DFT results

Si(111) with one chemisorbed fluorine atom on every atop site, recoil ejection of SiF from the surface, individual trajectory after a 7.628 eV surface-normal kick toward the vacuum on SiF as a whole, linked to the slab by 3 Si–Si bonds, its Si located 1.61 Å below the uppermost atom, 1.15 nm² cell at 0 K | r²SCAN molecular dynamics | atomic-sphere magnetic moment of the SiF group at t = 114.57 fs 0.22 μB